Calculated properties

Crystal, Symmetry, Functional, Result
ordered Cs0.5Rb1.5ZnPb, Pm, r²SCAN, distance between the nearest zinc and lead atoms 2.65 Å; distance between the nearest rubidium and zinc atoms 3.82 Å; distance between the nearest cesium and zinc atoms 3.88 Å
ordered Ta0.5Nb0.5SiAs, P4mm, r²SCAN, distance between nearest silicon atoms 2.48 Å; distance between the nearest tantalum and silicon atoms 2.66 Å; distance between the nearest niobium and silicon atoms 2.67 Å; distance between the nearest niobium and arsenic atoms 2.69 Å; distance between the nearest tantalum and arsenic atoms 2.69 Å
AcFrSe2, R-3m, r2SCAN+rVV10, distance between the nearest actinium and selenium atoms 3.13 Å; distance between the nearest francium and selenium atoms 3.72 Å
Ga2Rh3Mg, P4/mmm, r²SCAN, distance between the nearest rhodium and gallium atoms 2.55 Å; distance between the nearest magnesium and rhodium atoms 2.70 Å
IrGe2, Pnnm, r²SCAN, distance between the nearest iridium and germanium atoms 2.49 Å
Cu4PdNi4, I4/mmm, r²SCAN, distance between nearest nickel atoms 2.37 Å; distance between nearest copper atoms 2.46 Å; distance between the nearest palladium and copper atoms 2.57 Å
LiCuSe, Pnma, r²SCAN, distance between the nearest copper and selenium atoms 2.49 Å; distance between the nearest lithium and selenium atoms 2.58 Å
NpAcRb2O6, Fm-3m, r²SCAN, distance between the nearest neptunium and oxygen atoms 2.02 Å; distance between the nearest actinium and oxygen atoms 2.47 Å; distance between the nearest rubidium and oxygen atoms 3.19 Å
Cu3(PO4)2·H2O, C2/c, r²SCAN, distance between the nearest hydrogen and oxygen atoms 1.00 Å; distance between the nearest phosphorus and oxygen atoms 1.50 Å; distance between the nearest copper and oxygen atoms 1.90 Å
C12H14O7, P2_1, r2SCAN+rVV10, distance between the nearest carbon and hydrogen atoms 1.08 Å; distance between the nearest carbon and oxygen atoms 1.20 Å; distance between nearest carbon atoms 1.33 Å
CsBiGeTe3, P21/m, r2SCAN+rVV10, distance between the nearest germanium and tellurium atoms 2.68 Å; distance between the nearest bismuth and tellurium atoms 3.06 Å; distance between the nearest cesium and tellurium atoms 3.83 Å
cesium hexachlorotungstate(V) (CsWCl6), R-3, r2SCAN+U+rVV10, distance between the nearest tungsten and chlorine atoms 2.34 Å; distance between the nearest cesium and chlorine atoms 3.60 Å
BiNaGe2Cl8, P-1, r2SCAN+rVV10, distance between the nearest germanium and chlorine atoms 2.31 Å; distance between the nearest bismuth and chlorine atoms 2.71 Å; distance between the nearest sodium and chlorine atoms 2.75 Å
HgPt5P, P4/mmm, r²SCAN, distance between the nearest platinum and phosphorus atoms 2.43 Å; distance between the nearest platinum and mercury atoms 2.78 Å
CH3Cl3Sn, Pnma, r2SCAN+rVV10, distance between the nearest carbon and hydrogen atoms 1.09 Å; distance between the nearest tin and carbon atoms 2.12 Å; distance between the nearest tin and chlorine atoms 2.32 Å
BiRuSc2, P4/mmm, r²SCAN, distance between the nearest scandium and ruthenium atoms 2.77 Å; distance between nearest bismuth atoms 3.27 Å